Computed values

| Crystal | Space group | Functional | Result |
|---|---|---|---|
| BaBi2S4 | #63 | r2SCAN+rVV10 | average partial charge on barium by Bader partitioning 1.49 e; average partial charge on bismuth by Bader partitioning 1.39 e; average partial charge on sulfur by Bader partitioning -1.07 e |
| ScCrO2Br2 | Pmm2 | r2SCAN+U+rVV10 | average partial charge on scandium by Bader partitioning 2.03 e; average partial charge on chromium by Bader partitioning 1.74 e; average partial charge on oxygen by Bader partitioning -1.31 e; average partial charge on bromine by Bader partitioning -0.58 e |
| Cs3Cr2H9 | P63/mmc | r2SCAN meta-GGA | average partial charge on cesium by Bader partitioning 0.82 e; average partial charge on chromium by Bader partitioning 1.24 e; average partial charge on hydrogen by Bader partitioning -0.55 e |
| AgRhF4 | P21/c | r2SCAN meta-GGA | average partial charge on silver by Bader partitioning 0.84 e; average partial charge on rhodium by Bader partitioning 1.68 e; average partial charge on fluorine by Bader partitioning -0.63 e |
| BaSrIrCu | R3m | r2SCAN+rVV10 | average partial charge on barium by Bader partitioning 0.92 e; average partial charge on strontium by Bader partitioning 0.90 e; average partial charge on iridium by Bader partitioning -1.48 e; average partial charge on copper by Bader partitioning -0.34 e |
| Ca3Ag2Al4 | #12 | r2SCAN meta-GGA | average partial charge on calcium by Bader partitioning 1.35 e; average partial charge on silver by Bader partitioning -1.40 e; average partial charge on aluminum by Bader partitioning -0.31 e |
| Ca4Ag2AuIn | #166 | r2SCAN meta-GGA | average partial charge on calcium by Bader partitioning 1.35 e; average partial charge on silver by Bader partitioning -1.18 e; average partial charge on gold by Bader partitioning -1.62 e; average partial charge on indium by Bader partitioning -1.40 e |
| Rb5KAt6 | #12 | r2SCAN+rVV10 | average partial charge on rubidium by Bader partitioning 0.81 e; average partial charge on potassium by Bader partitioning 0.82 e; average partial charge on astatine by Bader partitioning -0.81 e |
| Na3In2RhO6 | #12 | r2SCAN meta-GGA | average partial charge on sodium by Bader partitioning 0.87 e; average partial charge on indium by Bader partitioning 1.87 e; average partial charge on rhodium by Bader partitioning 1.27 e; average partial charge on oxygen by Bader partitioning -1.27 e |
| Ca2Mg3Au2Ga | Cm | r2SCAN meta-GGA | average partial charge on calcium by Bader partitioning 1.35 e; average partial charge on magnesium by Bader partitioning 1.12 e; average partial charge on gold by Bader partitioning -2.71 e; average partial charge on gallium by Bader partitioning -0.65 e |
| ZnSc3N2 | P63/mmc | r2SCAN meta-GGA | average partial charge on zinc by Bader partitioning -1.20 e; average partial charge on scandium by Bader partitioning 1.69 e; average partial charge on nitrogen by Bader partitioning -1.94 e |
| Li2PaTiSe4 | #10 | r2SCAN meta-GGA | average partial charge on lithium by Bader partitioning 0.91 e; average partial charge on protactinium by Bader partitioning 1.97 e; average partial charge on titanium by Bader partitioning 1.45 e; average partial charge on selenium by Bader partitioning -1.31 e |
| ZrPd2Pt5 | #69 | r2SCAN meta-GGA | average partial charge on zirconium by Bader partitioning 1.93 e; average partial charge on palladium by Bader partitioning -0.01 e; average partial charge on platinum by Bader partitioning -0.38 e |
| TiTa4Nb4 | #139 | r2SCAN meta-GGA | average partial charge on titanium by Bader partitioning 0.96 e; average partial charge on tantalum by Bader partitioning -0.26 e; average partial charge on niobium by Bader partitioning 0.02 e |
| Ba3AgZn3 | C2/m | r2SCAN meta-GGA | average partial charge on barium by Bader partitioning 1.07 e; average partial charge on silver by Bader partitioning -0.87 e; average partial charge on zinc by Bader partitioning -0.78 e |
| Ti9Nb4Al11 | #65 | r2SCAN meta-GGA | average partial charge on titanium by Bader partitioning 0.79 e; average partial charge on niobium by Bader partitioning -0.20 e; average partial charge on aluminum by Bader partitioning -0.57 e |